First-principles data

According to SevenNet-l3i5 (machine-learned potential), the (100) facet of ZrNiGe [Pnma, No. 62] (9.8 Å film) has an E_surf of 1.65 J/m^2.
According to PBEsol, the (101̄0) facet of Sr₂Cu₃Al₆ [P6̄2m, No. 189] (20.1 Å film) has an E_surf of 0.94 J/m^2.
According to PET-OMat-S (machine-learned potential), the (112̄0) facet of Ti₄SnPN₂ [P6̄m2, No. 187] (6.2 Å film) has an E_surf of 1.71 J/m^2.
According to HSE03, the (010) facet of Ti₃Ir [Immm, No. 71] (4.4 Å film) (remark: doubtful: it includes the strain energy of another functional's geometry) has an E_surf of 2.15 J/m^2.
According to PBEsol+SOC, the (100) facet of CoPd₃Ni₄ [I4/mmm, No. 139] (3.7 Å film) (remark: doubtful: it includes the strain energy of another functional's geometry) has an E_surf of 2.16 J/m^2.
At the r²SCAN level, the (112̄0) facet of LiLa₂TaO₆ [R3̄, No. 148] (5.7 Å film) (remark: doubtful: it includes the strain energy of another functional's geometry) shows an E_surf of 1.08 J/m^2.
At the r²SCAN level, the (101̄0) facet of MgPb₂Se₃ [P3̄m1, No. 164] (10.8 Å film) shows an E_surf of 0.46 J/m^2.
At the HSE06 level, the (100) facet of Ta₃Ni₄ [I4/mmm, No. 139] (6.3 Å film) (remark: doubtful: it includes the strain energy of another functional's geometry) shows an E_surf of 3.13 J/m^2.
According to PET-OMat-S (machine-learned potential), the (101̄0) facet of HfMoAs [P6̄2m, No. 189] (18.3 Å film) has an E_surf of 1.84 J/m^2.
At the PET-MAD-S 1.6 (machine-learned potential) level, the (100) facet of CaYSe₂F [P4/nmm, No. 129] (4.0 Å film) shows an E_surf of 0.54 J/m^2.
At the PBEsol level, the (101̄0) facet of CaScSe₂ [R3̄m, No. 166] (3.4 Å film) shows an E_surf of 1.00 J/m^2.
According to r²SCAN+SOC, the (100) facet of MoPd₇ [I4/mmm, No. 139] (5.8 Å film) (remark: doubtful: it includes the strain energy of another functional's geometry) has an E_surf of 1.95 J/m^2.
According to BEEF-vdW, the (101̄0) facet of Cs₅CuAs₂ [R3̄m, No. 166] (8.8 Å film) (remark: doubtful: it includes the strain energy of another functional's geometry) has an E_surf of 0.20 J/m^2.
According to PBEsol, the (100) surface of Pd3Bi [Pmma] (16.4 Å film) has an E_surf of 1.07 J/m^2.
According to r²SCAN+SOC, the (100) facet of LaRh₄Ge₂ [P4₂/mnm, No. 136] (11.6 Å film) (remark: doubtful: it includes the strain energy of another functional's geometry) has an E_surf of 1.76 J/m^2.
At the PET-MAD-S 1.6 (machine-learned potential) level, the (100) surface of SrMg2InSn [I4mm] (9.3 Å film) shows an E_surf of 0.82 J/m^2.